BLYP gives Ni4AgCu in Amm2 a net magnetic moment of 0.27 μB/atom.